Simulation summary

According to TASK on r²SCAN geometries, As-substituted Si<sub>3</sub>Ge (P-4m2, 1.56% of Ge atoms replaced, dopant density 1.9×10²⁰ cm⁻³) (atomically ordered alloy, neutral dopants on a regular lattice, r2SCAN cell of the dopant-free crystal, SOC off) (remark: not checked against measurements) has a Fermi level relative to the conduction band minimum in the rigid-band model of the undoped host with the same number of electrons of 0.267 eV and a density of states at the Fermi energy for a rigid-band model of the pristine host with equal electron density of 1.8e+21 per eV per cm³.
At the r²SCAN level, Si-site-doped SiGe (F-43m) with 3.7×10²⁰ P atoms per cm³ (1.56% of that sublattice) (atomically ordered alloy, neutral dopants on a regular lattice, r2SCAN cell of the dopant-free crystal, SOC off) (remark: not checked against measurements) shows a Fermi level relative to the conduction band minimum in the rigid-band model of the undoped host with the same number of electrons of 0.150 eV and a density of states at the Fermi energy for a rigid-band model of the pristine host with equal electron density of 3.7e+21 per eV per cm³.
At the TASK on r²SCAN geometries level, 4H-SiC (P63mc) with P on 0.781% of the C sites (3.8×10²⁰ cm⁻³) (periodic array of neutral dopants, site beside 4 Si (quasi-cubic), at the undoped r2SCAN lattice, site symmetry 3m, no spin-orbit coupling) (remark: not checked against measurements; another form is close in energy, and other methods may prefer it) shows an electron Fermi energy (E<sub>F</sub> − E<sub>c</sub>) with the donors replaced by host atoms and their electrons compensated by jellium of 0.246 eV.
At the TASK on r²SCAN geometries level, ZnO (space group P6_3mc) doped with 5.9×10²⁰ cm⁻³ of Hf replacing 1.39% of the Zn atoms (neutral dopants in a periodic supercell, undoped r2SCAN lattice parameters, without SOC) (remark: not checked against measurements) shows a Fermi level relative to the conduction band minimum in the rigid-band model of the undoped host with the same number of electrons of 1.139 eV and a density of states at the Fermi energy for a rigid-band model of the pristine host with equal electron density of 2e+21 per eV per cm³.
At the HSE06 on r²SCAN geometries level, As-substituted 3C-SiC (F-43m) at a doping level of 1.8×10²¹ atoms/cm³ (3.7% of Si lattice positions) (neutral dopants in a periodic supercell, undoped r2SCAN lattice parameters, without SOC) (remark: not checked against measurements) shows a Fermi level relative to the conduction band minimum in the rigid-band model of the undoped host with the same number of electrons of 0.728 eV and a density of states at the Fermi energy for a rigid-band model of the pristine host with equal electron density of 4.2e+21 per eV per cm³.
According to r²SCAN, In-site-doped InP (F-43m) with 3.1×10²⁰ Sn atoms per cm³ (1.56% of that sublattice) (neutral dopants in a periodic supercell, lattice constants fixed at the undoped r2SCAN+rVV10 values, without SOC) (remark: not checked against measurements) has a Fermi level relative to the conduction band minimum in the rigid-band model of the undoped host with the same number of electrons of 0.819 eV and a density of states at the Fermi energy for a rigid-band model of the pristine host with equal electron density of 2.4e+21 per eV per cm³.
According to r²SCAN, InGaZnO4 (R3m) with Ge on 25% of the Zn sites (3.1×10²¹ cm⁻³) (crystal with Ga and Zn in separate layers, periodic array of neutral dopants, at the undoped r2SCAN lattice, no spin-orbit coupling) (remark: not checked against measurements) has a Fermi level relative to the conduction band minimum in the rigid-band model of the undoped host with the same number of electrons of 2.683 eV and a density of states at the Fermi energy for a rigid-band model of the pristine host with equal electron density of 5.6e+21 per eV per cm³.
According to r²SCAN, ZnO (P63mc) with La on 2.78% of the Zn sites (1.2×10²¹ cm⁻³) (periodic array of neutral dopants, at the undoped r2SCAN lattice, no spin-orbit coupling) (remark: not checked against measurements) has a Fermi level relative to the conduction band minimum in the rigid-band model of the undoped host with the same number of electrons of 1.216 eV and a density of states at the Fermi energy for a rigid-band model of the pristine host with equal electron density of 2e+21 per eV per cm³.
According to HSE06 on r²SCAN geometries, Zn-site-doped ZnO (P63mc, [Mo]/([Mo]+[Zn]) = 2.78%, N_Mo = 1.2×10²¹ cm⁻³) (periodic dopant array, charge state q = 0, cell fixed to the undoped r2SCAN lattice, local symmetry 3m, no SOC) (remark: not checked against measurements; the Fermi level is uncertain) has an E<sub>F</sub> − E<sub>C</sub> of 1.697 eV.
At the LAK on r²SCAN geometries level, Si3Ge (P-4m2) with Sb on 12.5% of the Ge sites (1.5×10²¹ cm⁻³) (ordered alloy, periodic array of neutral dopants, at the undoped r2SCAN lattice, no spin-orbit coupling) (remark: not checked against measurements; the sampled k-points may miss some valleys) shows an E<sub>F</sub> − E<sub>C</sub> of 0.575 eV.
According to TASK on r²SCAN geometries, InGaZnO<sub>4</sub> (R3m) containing 1.4×10²¹ cm⁻³ of Ta_Ga defects (11.1% of Ga sites) (host crystal with unmixed Ga and Zn layers at its undoped r2SCAN lattice constants, regularly spaced neutral dopants, without spin-orbit effects) (remark: not checked against measurements) has a Fermi level relative to the conduction band minimum in the rigid-band model of the undoped host with the same number of electrons of 1.793 eV and a density of states at the Fermi energy for a rigid-band model of the pristine host with equal electron density of 3.1e+21 per eV per cm³.
According to HSE06 on r²SCAN geometries, Sb-substituted Si<sub>3</sub>Ge (P-4m2, 3.12% of Ge atoms replaced, dopant density 3.8×10²⁰ cm⁻³) (atomically ordered alloy, neutral dopants on a regular lattice, r2SCAN cell of the dopant-free crystal, SOC off) (remark: not checked against measurements) has a Fermi level relative to the conduction band minimum in the rigid-band model of the undoped host with the same number of electrons of 0.297 eV and a density of states at the Fermi energy for a rigid-band model of the pristine host with equal electron density of 3e+21 per eV per cm³.
According to r²SCAN, 3C-SiC (F-43m) with As on 3.12% of the Si sites (1.5×10²¹ cm⁻³) (periodic array of neutral dopants, at the undoped r2SCAN lattice, no spin-orbit coupling) (remark: not checked against measurements) has a Fermi level relative to the conduction band minimum in the rigid-band model of the undoped host with the same number of electrons of 0.643 eV and a density of states at the Fermi energy for a rigid-band model of the pristine host with equal electron density of 4e+21 per eV per cm³.
At the LAK on r²SCAN geometries level, 3C-SiC (F-43m) with Bi on 6.25% of the C sites (3.0×10²¹ cm⁻³) (periodic array of neutral dopants, at the undoped r2SCAN lattice, no spin-orbit coupling) (remark: not checked against measurements) shows an electron Fermi energy (E<sub>F</sub> − E<sub>c</sub>) with the donors replaced by host atoms and their electrons compensated by jellium of 0.952 eV.
According to TASK on r²SCAN geometries, β-Ga2O3 (C2/m) with Zr on 4.17% of the Ga sites (1.6×10²¹ cm⁻³) (periodic array of neutral dopants, site beside 6 O, at the undoped r2SCAN lattice, site symmetry m, no spin-orbit coupling) (remark: not checked against measurements) has a Fermi level relative to the conduction band minimum in the rigid-band model of the undoped host with the same number of electrons of 1.279 eV and a density of states at the Fermi energy for a rigid-band model of the pristine host with equal electron density of 2.4e+21 per eV per cm³.
According to LAK on r²SCAN geometries, Si (Fd-3m) with As on 1.56% of the Si sites (7.7×10²⁰ cm⁻³) (periodic array of neutral dopants, at the undoped r2SCAN lattice, no spin-orbit coupling) (remark: not checked against measurements) has a Fermi level relative to the conduction band minimum in the rigid-band model of the undoped host with the same number of electrons of 0.233 eV and a density of states at the Fermi energy for a rigid-band model of the pristine host with equal electron density of 6.1e+21 per eV per cm³.
According to r²SCAN, P-doped Ge (Fd-3m, 8.1×10²⁰ cm⁻³, 1.85 at.% substitutional P) (periodically repeated neutral dopants, lattice constants fixed at the undoped r2SCAN values, no SOC, L-point conduction band edge) (remark: not checked against measurements; the Fermi level is uncertain; the sampled k-points may miss some valleys) has an E<sub>F</sub> − E<sub>C</sub> of 0.460 eV.
At the HSE06 on r²SCAN geometries level, ZnO (P63mc) with Lu on 2.78% of the Zn sites (1.2×10²¹ cm⁻³) (periodic array of neutral dopants, at the undoped r2SCAN lattice, no spin-orbit coupling) (remark: not checked against measurements) shows an electron Fermi energy (E<sub>F</sub> − E<sub>c</sub>) with the donors replaced by host atoms and their electrons compensated by jellium of 1.214 eV.
At the LAK on r²SCAN geometries level, ZnO (space group P6_3mc) doped with 8.8×10²⁰ cm⁻³ of Zr replacing 2.08% of the Zn atoms (neutral dopants in a periodic supercell, undoped r2SCAN lattice parameters, without SOC) (remark: not checked against measurements) shows a Fermi level relative to the conduction band minimum in the rigid-band model of the undoped host with the same number of electrons of 1.437 eV and a density of states at the Fermi energy for a rigid-band model of the pristine host with equal electron density of 2.6e+21 per eV per cm³.
At the HSE06 on r²SCAN geometries level, O-site-doped ZnO (P63mc, [H]/([H]+[O]) = 2.78%, N_H = 1.2×10²¹ cm⁻³) (periodic dopant array, charge state q = 0, cell fixed to the undoped r2SCAN lattice, local symmetry 3m, no SOC) (remark: not checked against measurements; another form is close in energy, and other methods may prefer it) shows a Fermi level relative to the conduction band minimum in the rigid-band model of the undoped host with the same number of electrons of 1.175 eV and a density of states at the Fermi energy for a rigid-band model of the pristine host with equal electron density of 1.9e+21 per eV per cm³.
According to LAK on r²SCAN geometries, In<sub>2</sub>O<sub>3</sub> (cubic, Ia-3) with a substitutional W content of 9.5×10²⁰/cm³ (3.12% of In lattice sites) (ordered array of neutral impurities, 6 nearest-neighbor O, pure host's r2SCAN lattice, local symmetry 2, spin-orbit coupling neglected) (remark: not checked against measurements; another form is close in energy, and other methods may prefer it) has an E<sub>F</sub> − E<sub>C</sub> of 1.144 eV.
At the LAK on r²SCAN geometries level, SnO<sub>2</sub>:Sb (P42/mnm, 3.12% of Sn sites, [Sb] = 8.6×10²⁰ cm⁻³) (neutral dopants in a periodic supercell, undoped r2SCAN lattice parameters, without SOC) (remark: not checked against measurements) shows a Fermi level relative to the conduction band minimum in the rigid-band model of the undoped host with the same number of electrons of 1.074 eV and a density of states at the Fermi energy for a rigid-band model of the pristine host with equal electron density of 1.5e+21 per eV per cm³.
According to r²SCAN, Te-substituted Si<sub>3</sub>Ge (P-4m2, 2.08% of Si atoms replaced, dopant density 7.5×10²⁰ cm⁻³) (ordered alloy, periodic array of neutral dopants, site beside 2 Si and 2 Ge, at the undoped r2SCAN lattice, site symmetry mm2, no spin-orbit coupling) (remark: not checked against measurements; another form is close in energy, and other methods may prefer it; the sampled k-points may miss some valleys) has an electron Fermi energy (E<sub>F</sub> − E<sub>c</sub>) with the donors replaced by host atoms and their electrons compensated by jellium of 0.534 eV.
At the r²SCAN level, ZnO (P63mc) with Al on 2.78% of the Zn sites (1.2×10²¹ cm⁻³) (periodic array of neutral dopants, at the undoped r2SCAN lattice, no spin-orbit coupling) (remark: not checked against measurements) shows an E<sub>F</sub> − E<sub>C</sub> of 1.205 eV.